compound, space group, case, method, remark, surface energy [J m-2]
BaRh2GeP, "I4mm, No. 107", "(100) surface, slab thickness = 8.0 Å", HSE12s+SOC, doubtful: it includes the strain energy of another functional's geometry, 1.17